DFT results

The (11-20) surface of In3Te (R-3m) (4.1 Å film) was studied in DFT-LDA (remark: doubtful: it includes the strain energy of another functional's geometry), where its surface energy equals 0.48 J/m². Within HSE, the (100) surface of IrPdZnSn (I-4m2) (12.4 Å film) (remark: doubtful: it includes the strain energy of another functional's geometry) is found to have a surface energy of 1.23 J/m².